{"formula": "Mg₃Se₂Te", "sg": "P3m1", "xc": "r2SCAN", "formation energy from the elements [eV atom⁻¹]": -1.31}
{"formula": "CuLiB₂C₂", "sg": "Imm2", "case": "uniaxial strain ε = +0.8% along [001]", "xc": "PBEsol", "lattice parameter a [Å]": 2.761, "b [Å]": 14.74, "c-axis lattice parameter [Å]": 4.771, "volumetric mass density [g cm⁻³]": 3.972, "nearest-neighbor distance averaged over all atoms [Å]": 1.755, "minimum distance from B to its nearest neighbors [Å]": 1.586}
{"formula": "WReTe₄", "case": "two-dimensional (2D) nanosheet", "xc": "WC", "density of electronic states g(E) within roughly 0.2 eV on either side of the Fermi level [states/eV per atom]": 0.323}
{"formula": "SnTiSr₂O₆", "sg": "I4/m", "case": "biaxially strained by +0.5% in the (001) plane", "xc": "rigid-ion Morse (force field)", "remark": "doubtful", "atomic volume [Å^3/atom]": 12.8}
{"formula": "PbSi5C4Ge2", "sg": "R3", "xc": "PBEsol", "atomic volume [Å^3/atom]": 14.7}
{"formula": "Ga₂BaH₂", "sg": "P-3m1", "xc": "PET-OMat-S (machine-learned potential)", "formation energy from the elements [eV atom⁻¹]": -0.43}
{"formula": "RuBiO₃", "sg": "R3c", "case": "-4.5% axial strain along [0001] at fixed cross-section", "xc": "PBEsol", "nearest-neighbor distance averaged over all atoms [Å]": 2.078, "minimum distance from O to its nearest neighbors [Å]": 2.014, "maximum first-shell O–neighbour separation r_max [Å]": 2.036}
{"formula": "ZnCd₂MgTe₄", "sg": "Cm", "case": "uniaxial strain ε = +0.5% along [001]", "xc": "PBE", "computed energy band gap [eV]": 0.99}